First-principles data

gas-phase reaction CoFCl⁻ → CoCl + F⁻ by ωB97M-V//ωB97X-D3(BJ) (remark: not checked against measurements) -> dissociation energy at 0 K 3.94 eV
gas-phase dissociation Rh(MeCp)(cod)⁻ → Rh(cod)⁻ + MeCp, cod: 1,5-cyclooctadiene by ωB97M-V//ωB97X-D3(BJ) (remark: not checked against measurements; a ground state's spin is unsure; the ion is at best metastable) -> dissociation energy at 0 K 3.58 eV